Q: What does hybrid DFT (HSE06) give for the O self-interstitial in ferroelectric orthorhombic hafnium oxide (lowest-energy configuration for each charge state) (remark: not checked against measurements)?
A: The lowest principal value of the elastic dipole (positive if it expands the crystal) (charge -2, Fermi level at the valence band top) is 3.0 eV, the middle principal value of the elastic dipole (positive if it expands the crystal) (charge -2, Fermi level at the valence band top) is 9.6 eV and the highest principal value of the elastic dipole (positive if it expands the crystal) (charge -2, Fermi level at the valence band top) is 20.3 eV.

Q: What does RPBE//rev-vdW-DF2 give for I/Al3Sc(111) (Al/Sc termination, N precoverage 12.1 nm⁻²) (slab area 1.16 × 10⁻¹⁴ cm² per cell) (remark: the same calculation in rev-vdW-DF2 missed its lab check on clean surfaces; the surface itself rearranges; the layer has a lower arrangement that the search missed; may include a further rebuilding of the surface)?
A: The adsorption energy (negative if bound) is -2.88 eV and the change in adsorption energy from the clean surface (positive if weaker) is -0.36 eV.

Task: estimate the DFT-PBEsol result for interstitial B diffusion in fcc iridium (space group Fm-3m) (path: the lowest for long-range travel) (remark: this method missed its lab check).
Answer: migration barrier at a hydrostatic volume change of -1.5% 2.555 eV, migration barrier at a hydrostatic volume change of +1.5% 2.336 eV, migration barrier at -2% biaxial strain in the (111) plane in the most favourable orientation 2.375 eV, migration barrier at -1% strain under uniaxial stress along [100] in the most favourable orientation 2.467 eV and migration barrier at +1% strain under uniaxial stress along [100] in the most favourable orientation 2.404 eV

Q: What does PW6B95-D3(BJ)//ωB97X-D3(BJ) give for the gas-phase reaction Hf(CH3O)3Cp + cyclo[NHSiH2NHSiH2] → Hf(NHSiH2NHSiH2(cyclo[CHCHCHCHCH]))(CH3O)3 (second reactant: a molecular model of a silazane ring of two Si; surface modeled: silicon nitride) (remark: not checked against measurements; the new group bends back onto the metal, which a surface may not allow; a structure keeps a stray imaginary mode)?
A: The reaction enthalpy at 298 K is -13.1 kJ/mol.

Task: estimate the ωB97M-V//ωB97X-D3(BJ) result for the gas-phase dissociative ionization e⁻ + GaH2Ph → GaHPh⁺ + H + 2 e⁻ (remark: not checked against measurements).
Answer: thermochemical threshold energy at 0 K 9.70 eV

Task: estimate the HSE06//r2SCAN+rVV10 result for the removal of one surface atom as AlBr3(g) on initially clean AlN(10-10) with 4.3 adsorbed HBr molecules per nm² (periodic surface cell, 0.93 nm² in area) (remark: not checked against measurements; an upper bound).
Answer: removal energy (at the easiest site found, with any ligands taken from the surface) 6.58 eV

Task: estimate the optB88-vdW//rev-vdW-DF2 result for the reaction Ru(cyclo[CH2CHCHCHCHCH])(cymene)* → Ru(cymene)* + cyclo[CH2CHCHCHCHCH]* on Ru(10-15) (cymene: p-cymene) (remark: the same calculation in rev-vdW-DF2 missed its lab check).
Answer: activation barrier from the adsorbed reactant 0.30 eV

Q: What does ωB97X-D3(BJ) give for gaseous SiHFCl2 (name: dichlorofluorosilane)?
A: The Hirshfeld charge on the Si atom is 0.43 e, the Hirshfeld charge on the H atom is -0.05 e, the Hirshfeld charge on the F atom is -0.19 e and the Hirshfeld charge on each Cl atom is -0.10 e.